Simulation summary

Formula & Space group & Method & Density of states within about 0.2 eV of the Fermi level [states/eV per atom] \\
\hline
tetragonal TaNbRe4Mo2 & P-4m2, tetragonal & OFR2 & 0.826 \\